With PBEsol, we obtain for the (0 0 1) face of rutile IrO₂ (7.9 Å thick film) a surface energy σ of 2.8 J/m^2.

With RPBE, we obtain for the (010) surface of HfTiN in Cmmm (11.2 Å film) (remark: doubtful: it includes the strain energy of another functional's geometry) a surface energy σ of 2.4 J/m^2.

Calculations on the (0001) face of 4H-Ag in P6₃/mmc (7.0 Å thick film) with LDA (remark: doubtful: the k-mesh, or the interpolation on it, may be too coarse) yield a surface energy σ of 1.2 J/m^2. Measurements on Ag (Fm-3m) find a mean surface energy of 1.14 J/m² (crystal-vapor).

Calculations on the (100) surface of NbMo5 in P2/m (8.3 Å film) with r2SCAN yield a surface energy σ of 3.3 J/m^2.

Calculations on the (1 1 0) face of rutile TiO₂ (9.6 Å thick film) with LDA yield a surface energy σ of 1.1 J/m^2. Measurements on TiO2 (rutile, P42/mnm) find a mean surface energy of 2.2 J/m² (anhydrous surface).

Calculations on the (1 0 0) face of monoclinic Zn₄ScNaN₄ in P2/m (11.5 Å thick film) with PBE (remark: doubtful: it includes the strain energy of another functional's geometry) yield a surface energy σ of 0.8 J/m^2.

With PBE, we obtain for the (1 1 0) face of cubic NiPtSi in F4̄3m (3.9 Å thick film) a surface energy σ of 1.5 J/m^2.

With LAK, we obtain for the (1 1 0) face of tetragonal TaAlO₄ in I4₁md (9.2 Å thick film) (remark: doubtful: it includes the strain energy of another functional's geometry) a surface energy σ of 1.3 J/m^2.

With PBE, we obtain for the (0 1 0) face of monoclinic YLiO₂ in P2₁/c (12.2 Å thick film) (remark: doubtful: it includes the strain energy of another functional's geometry) a surface energy σ of 1.3 J/m^2.

Calculations on the (100) surface of YZnAsO in P4/nmm (4.0 Å film) with SevenNet-l3i5 (machine-learned potential) yield a surface energy σ of 0.7 J/m^2.

Calculations on the (010) surface of Nb2AsP in Imm2 (3.4 Å film) with PBEsol (remark: doubtful: it includes the strain energy of another functional's geometry) yield a surface energy σ of 2.1 J/m^2.

With r2SCAN, we obtain for the (1 0 1) face of tetragonal Th₃Si₂ in P4/mbm (7.3 Å thick film) a surface energy σ of 1.6 J/m^2.

Calculations on the (0001) face of beta-Sn₃N₄ (3.5 Å thick film) with PET-MAD-S 1.6 (machine-learned potential) yield a surface energy σ of 0.9 J/m^2.

Calculations on the (112̄0) face of WC-type VN (6.9 Å thick film) with PET-OMAD-S (machine-learned potential) yield a surface energy σ of 3.4 J/m^2.

With PBEsol, we obtain for the (0 1 0) face of monoclinic ordered NiGe₀.₅Si₀.₅ in P2₁/m (6.8 Å thick film) a surface energy σ of 1.9 J/m^2.

With PBE, we obtain for the (112̄0) face of rhombohedral ordered Mg₀.₅Hg₀.₅S₀.₇₅Se₀.₂₅ in R3m (4.2 Å thick film) a surface energy σ of 0.2 J/m^2.

With PET-OMat-S (machine-learned potential), we obtain for the (100) surface of LaFeSi in P4/nmm (8.1 Å film) a surface energy σ of 1.2 J/m^2.

With PET-MAD-S 1.6 (machine-learned potential), we obtain for the (0 1 0) face of monoclinic SnAl₂CdSb₄ in Cm (11.2 Å thick film) a surface energy σ of 0.5 J/m^2.

Calculations on the (11-20) surface of Ti in P6/mmm (9.0 Å film) with PBE (remark: doubtful: it includes the strain energy of another functional's geometry) yield a surface energy σ of 2.2 J/m^2. When Ti (phase not stated) is measured, the mean surface energy is 1.7 J/m² (high temperature, printed temperature unit doubtful).

With PBE, we obtain for the (0 0 1) face of orthorhombic NiCoAs₂ in Pnnm (12.7 Å thick film) a surface energy σ of 1.0 J/m^2.

With PBE, we obtain for the (0 1 0) face of monoclinic Zn₃Be₃S₄Se₂ in Cm (5.6 Å thick film) a surface energy σ of 0.4 J/m^2.

With LDA, we obtain for the (0 0 1) face of monoclinic CuP₂ in P2₁/c (13.7 Å thick film) (remark: doubtful: it includes the strain energy of another functional's geometry) a surface energy σ of 1.5 J/m^2.

Calculations on the (001) surface of SnS2 in Fd-3m (10.4 Å film) with PBEsol yield a surface energy σ of 0.4 J/m^2.

With r2SCAN, we obtain for the (1 0 0) face of gamma-P₃N₅ (5.2 Å thick film) a surface energy σ of 1.9 J/m^2.

With EAM (force field), we obtain for the (101̄0) face of hexagonal Ti₂Zr in P6/mmm (16.1 Å thick film) a surface energy σ of 1.4 J/m^2.

Calculations on the (101̄0) face of anti-NiAs-type NbN (7.7 Å thick film) with PBE yield a surface energy σ of 2.2 J/m^2.

With PET-MAD-S 1.6 (machine-learned potential), we obtain for the (001) surface of HfNF in P-1 (10.6 Å film) a surface energy σ of 1.5 J/m^2.

Calculations on the (100) surface of Li2CaSiO4 in I-42m (10.1 Å film) with LDA (remark: doubtful: it includes the strain energy of another functional's geometry) yield a surface energy σ of 1.4 J/m^2.

With LDA, we obtain for the (1 0 0) face of orthorhombic AlYO₃ (10.7 Å thick film) (remark: doubtful: it includes the strain energy of another functional's geometry) a surface energy σ of 2.0 J/m^2.

Calculations on the (1 0 0) face of monoclinic Al₆CuRu₂ in C2/m (16.7 Å thick film) with PBEsol yield a surface energy σ of 1.7 J/m^2.

Calculations on the (010) surface of Pb2SSe in C2/m (6.3 Å film) with PET-OMAD-S (machine-learned potential) yield a surface energy σ of 0.6 J/m^2.

With PBEsol, we obtain for the (0 0 1) face of bcc Ta (6.6 Å thick film) a surface energy σ of 3.0 J/m^2. When Ta (Im-3m) is measured, the mean surface energy is 2.5 J/m² (solid at melting point).